Simulation summary

compound  case  functional  remark  stable charge across the gap of Si0.75Ge0.25 [e]
O vacancy with added 2 H near the interface of SiO2 on Si0.75Ge0.25(110) strained to Si  0.3 angstroms inside the SiO2 (amorphous) from interface 1  HISS  one site in one model; shallow levels aren't counted  0.00